compound	symmetry	case	method	remark	result
β-Ge3N4	P63/m	(0001) plane strained biaxially by -1.5%	DFT (r2SCAN)	doubtful: it includes the strain energy of another functional's geometry	energy relative to the unstrained structure 13.61 meV per atom
cubic CeNi4Cd	F-43m	-	PET-OMat-S (machine-learned potential)	-	lowest zone-center optical phonon frequency (negative if imaginary) 107.0 cm⁻¹